Calculated properties

crystal	symmetry	system	theory	remark	result
otherwise H-saturated Si(110) surface	-	band of the umbrella of SnH3 bonded to Si (one mode per cell) at the reacting site after the step SnH4(g) → SnH3* + H* (at two bonded surface atoms (bare Si and bare Si)), 1.3 nm² cell	rev-vdW-DF2	not checked against measurements; the product may have lower forms	surface-normal component of the infrared intensity per cell 100 km/mol
zinc-blende GaAs	F-43m	F on As's site, net spin 0 μB at charge +2 and 1 μB at charge +1	HSE06 hybrid DFT	one charge is never the lowest (negative U); other motions may carry the capture; such barriers missed their lab check, and real ones can be far lower	Marcus-theory energy barrier to electron capture, initial charge +2 0.01 eV
alpha-alumina	-	Pd at the Al position, charge -2, spin 1/2, about C1 symmetry, nucleus: O with 3 Al at 1.80 to 1.92 Å and 1 Pd at 2.30 Å, 2.3 Å from the atom with the most spin	DD-PBE0 on HSE06 geometries	-	isotropic hyperfine parameter a for ¹⁷O -49.1 MHz; anisotropic part b of the ¹⁷O hyperfine interaction (A∥ = a_iso + 2b) -9.67 MHz; N↑ − N↓ in the atom's Voronoi cell 0.057 electrons
Co substituting for Ru at the Σ7 (321)[-111] symmetric tilt grain boundary in CsCl-type RuAl	-	1.0 solute atoms per nm²	DFT-LDA	the functionals differ on the solute's moment	magnetic moment of the Co solute 0.00 μB